Calculated properties

| Compound | Space group | Case | Functional | Vacancy-induced Δμ_tot [μ_B] |
|---|---|---|---|---|
| BaIrGe3 | Cmmm, orthorhombic | Vac_Ba⁰ | r²SCAN | 0.00 |
| Ba2BiZnO6 | Fm-3m | neutral O vacancy | r²SCAN | -2.94 |
| K2BiSbTe4 | R-3m, rhombohedral | Vac_Sb⁰ | r2SCAN+rVV10 | 1 |
| Li3Mg2NbO6 | Fddd, orthorhombic | Vac_O⁰ | r²SCAN | 0.00 |
| gallium orthotantalate | I41md, tetragonal | Vac_O⁰ | r²SCAN | 0.00 |
| sodium bismuth disulfide | R-3m, rhombohedral | Vac_Bi⁰ | r2SCAN+rVV10 | 0.00 |
| AlGeTe | R-3m, rhombohedral | Vac_Te⁰ | r2SCAN+rVV10 | 0.00 |
| Hf18Ti19Si17 | R3m | neutral Ti vacancy | r²SCAN | 0.01 |